DFT results

Crystal	Case	Functional	Remark	Result
(100) silicon with a 2×1 dimer reconstruction and every dimer atom singly Cl-terminated	etch step (*Si)2CCl2 + HCl(g) → (*Si)CHCl2 + *SiCl (HCl breaking the C-Si back bond; once the site has reacted with 1 Cl2; C in place of the reacting Si atom), in-plane cell area of 1.18 nm²	r2SCAN+rVV10	this method missed its lab check on barriers; a lower path may exist; includes the strain of a crowded layer	activation barrier (from the adsorbed state) 2.18 eV; transition-state energy (relative to the separated reactants) 2.02 eV; reverse barrier 2.63 eV; overall barrier (largest rise from any state to a later one) 2.18 eV
hydroxylated α-cristobalite SiO₂(101) with 4.9 single silanols per nm²	etch step (*O)SiF3 + HF(g) → *OH + SiF4(g) (HF breaking the last Si-O back bond, with a neighbouring group of the surface as the proton's relay; once the site has reacted with 2 HF), cell area 1.63 nm²	rev-vdW-DF2//r2SCAN+rVV10	r2SCAN+rVV10 missed its lab check on barriers	activation barrier (from the adsorbed state) 1.76 eV; transition-state energy (relative to the separated reactants) 1.09 eV; reverse barrier (from the adsorbed products) 1.54 eV
α-Al₂O₃(0001), hydroxylated, 15.3 bridging OH groups/nm²	reaction O-H* + O-WF5* → (O)2WF4* + HF (later ligand exchange; following O-H* + WF6 → O-WF5* + HF; the grafted W is bonded to one O of the surface), surface supercell of 1.37 nm²	r2SCAN+rVV10	this method missed its lab check on barriers	activation barrier 1.21 eV; reverse barrier (from the adsorbed products) 1.57 eV
4H-SiC(0001), with one OH on each top Si atom	reaction O-H* + HfCl4 → O-HfCl3* + HCl, 0.98 nm² cell	HSE06-D3(BJ)//r2SCAN+rVV10	r2SCAN+rVV10 missed its lab check on barriers; an unconfirmed saddle; on the hexagonally stacked one of this polytype's two terraces	activation barrier (from the adsorbed state) 0.34 eV; transition-state energy (relative to the separated reactants) -0.93 eV
amorphous phase of Hf₂Si₂O₅N₂	reaction Si-O + HF → Si-F + H-O of one molecule with one Si-O bond, at one 1.59 Å bond picked as typical, with the attacked Si bonded to 2 O and 2 N, and the leaving O to 1 Si and 1 Hf at an angle of 171° to the bond	PBE0-D3(BJ) on r2SCAN+rVV10 geometries	barely checked against measurements; a learned potential made the glass; other bonds change too; probably about 0.2 eV too low, to judge by coupled cluster on molecules; the search is unsure in glasses with a metal; includes the molecule's move from another atom, where it may react more easily; the attacked bond doesn't fully break	activation barrier (from the molecule's lowest state beside the bond) 1.41 eV
β-Si₃N₄(0001) bearing 6.0 NH₂ groups and 6.0 NH groups per nm²	reaction N-H* + SiH3(NSi2H6) → N-SiH2(NSi2H6)* + H2 (first ligand exchange), surface supercell of 1.50 nm²	rev-vdW-DF2//r2SCAN+rVV10	r2SCAN+rVV10 missed its lab check on barriers	activation barrier (from the adsorbed state) 1.19 eV; transition-state energy (relative to the separated reactants) 0.79 eV; reverse barrier (from the adsorbed products) 1.42 eV
clean Ge(001)-(2×1) surface	reaction PH3(g) → PH2* + H* (dissociative adsorption; PH2 goes to the Ge atom and H to the Sn atom) at the two atoms of one dimer (bare Ge and bare Sn), surface supercell of 2.56 nm²	HSE06-D3(BJ)//r2SCAN+rVV10	r2SCAN+rVV10 missed its lab check on barriers	activation barrier (from the adsorbed state) 1.23 eV; transition-state energy (relative to the separated reactants) 0.05 eV; reverse barrier 1.31 eV
hydroxylated wurtzite ZnO(0001) surface with a bridging OH density of 5.6 nm⁻²	reaction OH* + aniline → NHPh* + H2O (surface group's replacement), surface supercell of 1.08 nm²	HSE06-D3(BJ)//r2SCAN+rVV10	not checked against measurements; a more strongly bound state lies off this path; the polar slab has an unscreened field; the product isn't quite the equation's	activation barrier (from the adsorbed state) 0.32 eV; overall barrier (largest rise from any state to a later one, desorption included) 1.68 eV
LaF3(0001)	ligand transfer F* + AlCl(CH3)2 → Cl* + AlF(CH3)2, which hands Cl to a top La atom (originally bonded to 9 F), 1.33 nm² cell	r2SCAN+rVV10	this method missed its lab check on barriers; a higher saddle may lie on the way; a lower path may exist; the saddle may be that of another motion	activation barrier (from the adsorbed state) 0.57 eV; transition-state energy (relative to the separated reactants) -1.37 eV; reverse barrier (from the adsorbed products) 1.15 eV; overall barrier (largest rise from any state to a later one, desorption included) 2.14 eV
glassy SiO_x at x = 1.75 (Si₄₀O₇₀ structural model)	reaction Si-O + HF → Si-F + H-O of one molecule with one Si-O bond, for the bond with the lowest-energy transition state found	r2SCAN on r2SCAN+rVV10 geometries	barely checked against measurements; the glass is a bond-switching model; probably about 0.2 eV too low, to judge by coupled cluster on molecules	activation barrier (from the molecule's lowest state beside the bond) 0.68 eV
bare copper(111)	reaction MoCp2H2 → MoH2(C5H5)* + C5H5* (MoCp2H2 = bis(cyclopentadienyl)dihydridomolybdenum), supercell area of 0.88 nm²	RPBE//r2SCAN+rVV10	r2SCAN+rVV10 missed its lab check on barriers; a higher saddle may lie on the way; the saddle covers only part of the step	activation barrier (from the adsorbed state) 1.57 eV; transition-state energy (relative to the separated reactants) 1.95 eV
amorphous HfO₂ with 6.7×10¹⁴ OH/cm²	reaction Hf(NEtMe)4 → HfC12H32N4(H)* (in which the surface's O-H bond parts, with what it took from the surface in brackets; Hf(NEtMe)4 = tetrakis(ethylmethylamido)hafnium) at a full inhibitor layer of aniline (bound by aniline + OH* → C6H6N* + H2O; 4.2 per nm²), less one molecule per cell,, supercell area of 1.19 nm²	rev-vdW-DF2//r2SCAN+rVV10	not checked against measurements; crowded by its periodic images; one patch of a glass that a learned potential made	activation barrier (from the adsorbed state) 0.29 eV